With HSE06 on r2SCAN geometries, we obtain for a Ga atom (bonded to 4 O at 1.82 to 1.94 Å) in amorphous InGaZnO4 (defect-free, quenched sample 4) (remark: such values missed their lab check; a learned potential made the glass) a C_Q(⁷¹Ga) of 25.7 MHz.